Calculated properties

formula, space group, theory, result
Ag2MnGeSe4, No. 31, r2SCAN+rVV10, Ag 4d orbital occupancy per atom 9.8; DOS-weighted average of E − E_VBM over occupied Ag 4d states -3.45 eV; Mn 3d orbital occupancy per atom 5.3; DOS-weighted average of E − E_VBM over occupied Mn 3d states -3.07 eV; Ge 4s orbital occupancy per atom 1.3; DOS-weighted average of E − E_VBM over occupied Ge 4s states -10.03 eV
Cs4OF2, No. 55, r2SCAN+rVV10, Cs 5p orbital occupancy per atom 5.9; DOS-weighted average of E − E_VBM over occupied Cs 5p states -8.50 eV; O 2p orbital occupancy per atom 5.4; DOS-weighted average of E − E_VBM over occupied O 2p states -0.21 eV; F 2p orbital occupancy per atom 5.8; DOS-weighted average of E − E_VBM over occupied F 2p states -3.67 eV
C26H26O8, No. 2, r2SCAN+rVV10, C 2p orbital occupancy per atom 2.7; DOS-weighted average of E − E_VBM over occupied C 2p states -4.33 eV; H 1s orbital occupancy per atom 0.7; DOS-weighted average of E − E_VBM over occupied H 1s states -4.99 eV; O 2p orbital occupancy per atom 4.6; DOS-weighted average of E − E_VBM over occupied O 2p states -3.44 eV
La2Co2Ge2N, No. 12, DFT (r2SCAN), Ge 4s orbital occupancy per atom 1.4; band center ε_4s − EF of occupied Ge states -8.84 eV; Ge 4p orbital occupancy per atom 2.9; band center ε_4p − EF of occupied Ge states -2.77 eV; N 2p orbital occupancy per atom 4.0; band center ε_2p − EF of occupied N states -4.58 eV
Sr3MnBr8, C222, r2SCAN+U+rVV10, Mn 3d orbital occupancy per atom 5.2; DOS-weighted average of E − E_VBM over occupied Mn 3d states -2.99 eV; Br 4p orbital occupancy per atom 5.7; DOS-weighted average of E − E_VBM over occupied Br 4p states -1.52 eV
TaNbCAs, P-6m2, DFT (r2SCAN), As 4s orbital occupancy per atom 1.5; band center ε_4s − EF of occupied As states -12.19 eV; As 4p orbital occupancy per atom 3.6; band center ε_4p − EF of occupied As states -4.26 eV
Cr2Mn4Ga3N3, No. 15, DFT (r2SCAN), Ga 4p orbital occupancy per atom 2.3; band center ε_4p − EF of occupied Ga states -3.82 eV; N 2p orbital occupancy per atom 4.3; band center ε_2p − EF of occupied N states -5.33 eV
Rh5SnSi, P4/mmm, DFT (r2SCAN), Rh 4d orbital occupancy per atom 8.3; band center ε_4d − EF of occupied Rh states -2.57 eV; Sn 5s orbital occupancy per atom 1.3; band center ε_5s − EF of occupied Sn states -8.54 eV; Sn 5p orbital occupancy per atom 2.5; band center ε_5p − EF of occupied Sn states -4.29 eV
Ca3PtGa3Ge2, No. 189, DFT (r2SCAN), Pt 5d orbital occupancy per atom 9.0; band center ε_5d − EF of occupied Pt states -3.27 eV; Ga 4s orbital occupancy per atom 1.2; band center ε_4s − EF of occupied Ga states -6.35 eV; Ga 4p orbital occupancy per atom 2.4; band center ε_4p − EF of occupied Ga states -3.11 eV
NaTl4I5, Immm, r2SCAN+rVV10, Tl 6s orbital occupancy per atom 2.0; DOS-weighted average of E − E_VBM over occupied Tl 6s states -4.26 eV; Tl 6p orbital occupancy per atom 1.0; I 5p orbital occupancy per atom 5.3; DOS-weighted average of E − E_VBM over occupied I 5p states -1.81 eV
Pu3Sb, Pm-3m, r2SCAN+rVV10, Sb 5p orbital occupancy per atom 3.1; band center ε_5p − EF of occupied Sb states -3.35 eV
Ac2SnBr8, C2/m, r2SCAN+rVV10, Br 4p orbital occupancy per atom 5.3; DOS-weighted average of E − E_VBM over occupied Br 4p states -2.24 eV
SrCaMg4Pt2, Amm2, DFT (r2SCAN), Pt 5d orbital occupancy per atom 9.6; band center ε_5d − EF of occupied Pt states -3.25 eV
Cd4Al6PoO12, No. 217, DFT (r2SCAN), O 2p orbital occupancy per atom 5.3; DOS-weighted average of E − E_VBM over occupied O 2p states -2.45 eV
La10Os2I15, P-1, r2SCAN+rVV10, La 5d orbital occupancy per atom 2.0; DOS-weighted average of E − E_VBM over occupied La 5d states -2.98 eV; La 4f orbital occupancy per atom 0.2; DOS-weighted average of E − E_VBM over occupied La 4f states -2.51 eV; Os 5d orbital occupancy per atom 6.9; DOS-weighted average of E − E_VBM over occupied Os 5d states -2.25 eV
C18H8S6, P21/c, r2SCAN+rVV10, C 2p orbital occupancy per atom 3.0; H 1s orbital occupancy per atom 0.7; DOS-weighted average of E − E_VBM over occupied H 1s states -7.14 eV; S 3p orbital occupancy per atom 3.9; DOS-weighted average of E − E_VBM over occupied S 3p states -4.58 eV
V2WMoC3, No. 8, DFT (r2SCAN), C 2p orbital occupancy per atom 3.3; band center ε_2p − EF of occupied C states -5.35 eV
ScPd5S, No. 123, DFT (r2SCAN), Sc 3d orbital occupancy per atom 1.6; band center ε_3d − EF of occupied Sc states -3.08 eV; Pd 4d orbital occupancy per atom 9.3; band center ε_4d − EF of occupied Pd states -3.22 eV; S 3p orbital occupancy per atom 4.4; band center ε_3p − EF of occupied S states -5.92 eV
CaNiSi2, No. 194, DFT (r2SCAN), Ni 3d orbital occupancy per atom 8.9; band center ε_3d − EF of occupied Ni states -2.78 eV; Si 3p orbital occupancy per atom 3.2; band center ε_3p − EF of occupied Si states -3.75 eV
Cu2ZnGeTe3S, No. 8, r2SCAN+rVV10, Ge 4p orbital occupancy per atom 2.4; Te 5s orbital occupancy per atom 1.8; band center ε_5s − EF of occupied Te states -11.94 eV; Te 5p orbital occupancy per atom 4.6; band center ε_5p − EF of occupied Te states -3.45 eV; S 3p orbital occupancy per atom 4.8
LaFeC2, No. 76, DFT (r2SCAN), C 2p orbital occupancy per atom 3.2; band center ε_2p − EF of occupied C states -4.75 eV
K2LaPuSe4, No. 10, r2SCAN+rVV10, K 3p orbital occupancy per atom 6.0; DOS-weighted average of E − E_VBM over occupied K 3p states -13.90 eV; La 5d orbital occupancy per atom 1.7; La 4f orbital occupancy per atom 0.2; DOS-weighted average of E − E_VBM over occupied La 4f states -1.72 eV; Pu 6d orbital occupancy per atom 2.0
TaRh4In3, No. 123, DFT (r2SCAN), In 5p orbital occupancy per atom 2.0; band center ε_5p − EF of occupied In states -4.16 eV
Rb3DySc2Te6, No. 12, r2SCAN+rVV10, Te 5p orbital occupancy per atom 4.9; DOS-weighted average of E − E_VBM over occupied Te 5p states -1.93 eV
NpFeRh2, No. 123, DFT (r2SCAN), Np 6d orbital occupancy per atom 3.0; band center ε_6d − EF of occupied Np states -3.30 eV; Np 5f orbital occupancy per atom 4.0; band center ε_5f − EF of occupied Np states -1.33 eV; Fe 3d orbital occupancy per atom 6.5; band center ε_3d − EF of occupied Fe states -3.24 eV
K3Np2O7, No. 2, r2SCAN+U, K 3p orbital occupancy per atom 6.0; DOS-weighted average of E − E_VBM over occupied K 3p states -12.95 eV; Np 6d orbital occupancy per atom 1.6; DOS-weighted average of E − E_VBM over occupied Np 6d states -3.92 eV; Np 5f orbital occupancy per atom 3.6; DOS-weighted average of E − E_VBM over occupied Np 5f states -2.02 eV
ThCo2Si2, No. 139, DFT (r2SCAN), Th 6d orbital occupancy per atom 2.9; band center ε_6d − EF of occupied Th states -3.01 eV; Th 5f orbital occupancy per atom 0.6; band center ε_5f − EF of occupied Th states -1.97 eV; Co 3d orbital occupancy per atom 7.9; band center ε_3d − EF of occupied Co states -1.94 eV
C15 YCo2, -, DFT (r2SCAN), Y 4d orbital occupancy per atom 2.4; band center ε_4d − EF of occupied Y states -2.39 eV; Co 3d orbital occupancy per atom 7.8; band center ε_3d − EF of occupied Co states -2.20 eV
Sr2GaSbS5, No. 36, DFT (r2SCAN), S 3p orbital occupancy per atom 4.9; DOS-weighted average of E − E_VBM over occupied S 3p states -2.45 eV
Ba8IrAg2Au, P2/m, DFT (r2SCAN), Au 5d orbital occupancy per atom 9.8; band center ε_5d − EF of occupied Au states -4.88 eV
ringwoodite (magnesium orthosilicate), -, DFT (r2SCAN), Si 3p orbital occupancy per atom 0.9; DOS-weighted average of E − E_VBM over occupied Si 3p states -3.92 eV; O 2p orbital occupancy per atom 5.4; DOS-weighted average of E − E_VBM over occupied O 2p states -2.15 eV
Ba2CrNpS6, C2/m, DFT (r2SCAN), Ba 5p orbital occupancy per atom 6.0; DOS-weighted average of E − E_VBM over occupied Ba 5p states -12.37 eV; Cr 3d orbital occupancy per atom 4.7; DOS-weighted average of E − E_VBM over occupied Cr 3d states -2.39 eV; Np 6d orbital occupancy per atom 2.8; Np 5f orbital occupancy per atom 4.0